Calculated properties

[rev-vdW-DF2//r2SCAN+rVV10] β-Si3N4(0001) with 6.0 NH2 and 6.0 NH per nm², reaction N-H* + MoF6 → N-MoF5* + HF (first ligand exchange), 1.50 nm² cell (remark: r2SCAN+rVV10 missed its lab check on barriers; a lower path may exist): energy barrier measured from the adsorbed state = 1.00 eV, TS energy vs. separated reactants = 0.20 eV, overall kinetic barrier for reaction and desorption (largest cumulative climb between any state and a later one) = 1.00 eV
[HSE06 on r2SCAN geometries] amorphous Ga-Zn oxide (Ga:Zn = 1:5), Ga atom (bonded to 4 O; 2.28 Å from the defect) at interstitial H (charge -1; as a hydroxyl; nearest metals Zn at 2.2 Å, Ga at 2.3 Å, Zn at 2.5 Å, Zn at 2.6 Å and Zn at 2.7 Å) (remark: such values missed their lab check; a learned potential made the glass; metals trap two of the electrons, and in HSE06 such forms are almost never as stable as charge +1; includes a lasting rearrangement of the glass): nuclear quadrupole coupling constant C_Q of ⁷¹Ga = 20.6 MHz
[PBEsol] Pt (Fm-3m), substitutional Zn on the Pt site at the 1/2⟨110⟩ 60° dislocation, Burgers vector b = 1/2⟨110⟩, ξ = ⟨110⟩, glide on (111), linear defect density of 1 per 8.3 Å: Zn nearest-neighbour distance in bulk = 2.73 Å, Lowdin charge of Zn, bulk = 1.01 e
[r2SCAN + T-matrix and Boltzmann transport] monoclinic Ga2O3, tin on the gallium site (Sn(Ga)), q = +1 defects on Ga(oct) sites at 1E20/cm³, excl. free-carrier scattering (remark: this method missed its lab check on dopants that give free carriers; the longest shear waves are probably too slow): ⟨τph-def⁻¹⟩ at 1 THz (mass difference only) = 0.043 ns⁻¹
[ωB97M-V/SMD//B3LYP-D4] Ga(OH)2(H2O)–PH2 + H3O⁺(aq) (Ga–P acid hydrolysis, GaP cluster model), explicit solvation by 2 extra waters, 1 molar etchant, hydrolytic mechanism (remark: this method missed its lab check; the metal has fewer neighbors than in many solids, so may react far more easily than its film; the metal may hold too few waters; ωB97M-V's barriers on metals are below measured ones): Gibbs free energy of activation ΔG‡ at 25 °C for the greatest climb from the reactants or any previously reached minimum = 70.6 kJ/mol, decadic logarithm of the Eyring–Polanyi rate per bond in s⁻¹ at 25 °C with etchant at 1 mol dm⁻³ = 0.4
[r2SCAN on r2SCAN+rVV10 geometries] polar o-phase (Pca21) HfO2 (111) film with 5 layers of metal ions and vacuum on both sides, polar axis ∥ c, 1×2 cell (90 Å²), F⁻ added on the (+) face and O→F substitution on the (−) face, 1 each per cell (remark: not checked against measurements): bulk energy of the parent phase with respect to monoclinic P21/c bulk = 61.7 meV per cation, vacuum level difference between the polar faces (positive minus negative) = -0.71 eV
[CCSD(T) with measured sublimation enthalpies and rev-vdW-DF2's formation energy of the solid] reaction Pt(MeCp)(CH3)3(g) + 1/3 Si3H8(g) → PtSi(s) + cyclo[C(CH2)CHCHCHCH](g) + 3/2 C2H4(g) + 10/3 H2(g): heat of reaction at 298 K (ΔH) = -0.57 eV
[r2SCAN+rVV10] pyridine adsorbed on bare bixbyite Y2O3(111), coverage 0.52 per nm², intact: q_ads (Bader, net) = -0.02 e, adsorption-induced change in vacuum level, ΔE_vac = -0.40 eV